Computed values

According to r2SCAN, Li4Ta3NbO12 (Im-3m) has a D_calc of 5.848 g/cm3, an average distance from each atom to its closest neighbor of 2.128 angstrom, a lattice parameter a of 7.861 angstrom and a ⟨dNN⟩ (Li site, 12-fold coordination) of 2.779 angstrom. At the HSE06 level, Pb4ZnS5 (I4) shows a D_calc of 6.997 g/cm3, an average distance from each atom to its closest neighbor of 2.624 angstrom, a lattice parameter a of 9.148 angstrom, a cell parameter along the c axis of 5.981 angstrom and a ⟨dNN⟩ (Zn site, 5-fold coordination) of 2.543 angstrom. According to rVV10, Sn2TiS3Se3 (P3m1) has a D_calc of 4.748 g/cm3, an average distance from each atom to its closest neighbor of 2.619 angstrom, a lattice parameter a of 3.737 angstrom, a cell parameter along the c axis of 17.88 angstrom and a ⟨dNN⟩ (Sn site, 6-fold coordination) of 2.675 angstrom. According to PBEsol, ordered LaP0.75Sb0.25 (Cmmm) has a D_calc of 5.640 g/cm3, an average distance from each atom to its closest neighbor of 3.008 angstrom, a lattice parameter a of 8.642 angstrom, a lattice parameter b of 12.20 angstrom, a cell parameter along the c axis of 4.301 angstrom and a ⟨dNN⟩ (La site, 6-fold coordination) of 3.050 angstrom. According to r2SCAN, Cu3In2ScO6 (C2/m) has a D_calc of 5.798 g/cm3, an average distance from each atom to its closest neighbor of 1.910 angstrom, a lattice parameter a of 5.684 angstrom, a lattice parameter b of 9.847 angstrom, a cell parameter along the c axis of 6.047 angstrom and a β (conventional cell) of 108.2 °. At the r2SCAN level, MgZn2Te3 (C222_1) shows a D_calc of 4.918 g/cm3, an average distance from each atom to its closest neighbor of 2.676 angstrom, a lattice parameter a of 6.250 angstrom, a lattice parameter b of 18.66 angstrom, a cell parameter along the c axis of 6.229 angstrom and a ⟨dNN⟩ (Mg site, 4-fold coordination) of 2.780 angstrom. According to PBEsol, CaYIr4 (F-43m) (+3% equibiaxial strain in (001)) has a D_calc of 13.82 g/cm3, an average distance from each atom to its closest neighbor of 2.777 angstrom, a minimum first-shell coordination distance d_min of Ca of 3.041 angstrom, a longest center-to-vertex distance in the Ca coordination polyhedron of 3.275 angstrom and an out-of-plane strain ε⊥ for the (001) orientation of -3.128 %. At the r2SCAN level, OsGaIn (I4mm) shows a D_calc of 12.65 g/cm3, an average distance from each atom to its closest neighbor of 2.679 angstrom, a lattice parameter a of 3.286 angstrom, a cell parameter along the c axis of 9.114 angstrom and a ⟨dNN⟩ (In site, 10-fold coordination) of 2.874 angstrom.